Simulation summary

- gas-phase reaction MoO2(acac)2 + cyclo[NHSiH2NHSiH2] → MoO(cyclo[NSiH2NHSiH2])(acac)2(OH), second reactant: a molecular model of a silazane ring of two Si; surface modeled: silicon nitride; acac: acetylacetonate: ωB97X-D3(BJ) Mo Hirshfeld charge (first reactant) 0.93 e